Simulation summary

| compound | space group | case | functional | remark | result |
|---|---|---|---|---|---|
| RaPtCl6 | R-3m | - | PET-MAD-S 1.6 (machine-learned potential) | without LO-TO splitting | highest-frequency Γ mode without LO–TO splitting 328 1/cm |
| B1 Sb1 | P42/mnm, No. 136 | +1.2% shear strain between [110] and [001] | DFT-HSE06 | - | calculated band-gap energy 1.13 eV |
| Ga2 Gd1 Mn1 Ru1 | I-4m2, No. 119 | - | DFT-PBEsol | - | theoretical density 8.802 g/cm3; average nearest-neighbor distance 2.599 angstrom; lattice parameter along the a axis 3.899 angstrom; lattice parameter c 11.23 angstrom; average of the 5 shortest interatomic distances from the Ga site 2.496 angstrom |
| Al2 As2 Ga3 In1 Sb4 | P1, No. 1 | -1% uniaxial strain along [010] | DFT-PBEsol | - | energy relative to the unstrained structure 0.746 meV/atom; uniaxial stress (+ tensile, − compressive) -0.826 GPa |
| Hg1 O6 Si2 Zn1 | P3m1, No. 156 | - | DFT-PBEsol | - | optical reflectivity at a wavelength of 589 nm 17.20 %; refractive index at 589 nm 2.381; extinction coefficient κ (λ = 589 nm) 0.269; refractive index at 193 nm 1.889; extinction coefficient κ (λ = 193 nm) 0.800 |
| C1 Pb2 Sn1 | Ama2, No. 40 | - | DFT-r2SCAN | - | atomic volume 26.2 Å^3/atom |
| CuSnSiP3 | Cm | - | PET-OMat-S (machine-learned potential) | - | bulk modulus B0 74 GPa |
| Au9 In1 Sn2 | P-6m2, No. 187 | - | DFT-r2SCAN | - | density of electronic states g(E) within roughly 0.4 eV on either side of the Fermi level 0.319 states/eV per atom |
| Li2ZnBr2I2 | P1 | - | DFT-PBEsol | - | low-frequency dielectric constant 5.5 |
| Nb2SnReSe8 | Cm | +1.5% uniaxial strain along [010] | r2SCAN+rVV10 | - | lattice parameter along the a axis 12.98 angstrom; lattice constant b 3.496 angstrom; lattice parameter c 12.28 angstrom; theoretical density 6.785 g/cm3; average nearest-neighbor distance 2.579 angstrom; d_min(Se–first shell) 2.501 angstrom |
| TiCr5Al2 | P-4m2 | on the lattice of TiCr5Ga2 | rev-vdW-DF2 | - | density of electronic states g(E) within roughly 0.2 eV on either side of the Fermi level 0.782 states/eV per atom |
| Sr2NiH4 | I4/mmm | - | SCAN+rVV10 | - | atomic volume 14.0 Å^3/atom |
| As6 Cd1 Sb2 Sn4 Zn3 | P1, No. 1 | - | DFT-r2SCAN | doubtful: the gap is so narrow that the bands may be crossed or inverted | calculated band-gap energy 0.04 eV |
| Mo1 Pt4 Si6 W1 | Pm, No. 6 | -3% biaxial strain in the (001) plane, other dimensions held | DFT-r2SCAN | - | average nearest-neighbor distance 2.404 angstrom; d_min(Mo–first shell) 2.466 angstrom; longest Mo bond length in the first coordination shell 2.935 angstrom |
| C2 N3 Ti8 | C2/m, No. 12 | at 6 GPa | DFT-HSE06 | - | calculated band-gap energy 0.00 eV |
| Al1 Au2 In1 S1 Se3 | P1, No. 1 | - | optB86b-vdW+U | - | reciprocal of the direction-averaged inverse hole effective mass 0.547 m_e |